{"formula": "Cu₂ZrTe₃", "sg": "C2/m", "xc": "r²SCAN", "remark": "doubtful: it includes the strain energy of another functional's geometry", "E_f [eV atom⁻¹]": -0.6}
{"formula": "WMo₂CrC₄", "sg": "Imm2", "xc": "MACE-MPA-0 (machine-learned potential)", "E_f [eV atom⁻¹]": 0.0}